r2SCAN meta-GGA run on LaNbO (Pmmn, #59) finished: E_form = -1.96 eV atom⁻¹
r2SCAN+rVV10 run on TcCCl7 (P-1, #2) finished: calculated density = 2.82 g cm⁻³, decomposition energy (negative if stable) = 9 meV/atom, crystal binding energy relative to isolated atoms = 3.32 eV atom⁻¹
r2SCAN meta-GGA run on Sr2LaAlO5 (Fmmm, #69) finished: calculated density = 5.42 g cm⁻³, crystal binding energy relative to isolated atoms = 6.13 eV atom⁻¹
r2SCAN+rVV10 run on Cu3SiTe (P1) finished: calculated density = 6.46 g cm⁻³, decomposition energy (negative if stable) = 43 meV/atom, crystal binding energy relative to isolated atoms = 4.00 eV atom⁻¹, density of states at the Fermi energy = 0.21 per eV per atom
r2SCAN+U+rVV10 run on CrTiF8 (P2_1, #4) finished: E_form = -3.09 eV atom⁻¹
r2SCAN meta-GGA run on Sm4EuNi3C (Pmmm, #47) (remark: 4f moments left out) finished: magnetic moment = 0.00 μ_B/atom
r2SCAN meta-GGA run on BiGaO3 (Pmc2_1, #26) finished: E_form = -1.66 eV atom⁻¹
r2SCAN+U run on Nb2VO4 (P1, #1) finished: calculated density = 5.59 g cm⁻³
r2SCAN meta-GGA run on Cs2ZnPb (Cmcm, #63) finished: calculated density = 4.94 g cm⁻³, decomposition energy (negative if stable) = -11 meV/atom, crystal binding energy relative to isolated atoms = 1.64 eV atom⁻¹
r2SCAN meta-GGA run on RaRhCuH6 (P1) finished: calculated Eg^dir = 1.13 eV
r2SCAN meta-GGA run on Nb2Cu2B (R-3m) finished: E_form = -0.04 eV atom⁻¹
r2SCAN meta-GGA run on NbMnCo (Cmcm, #63) finished: magnetic moment = 1.15 μ_B/atom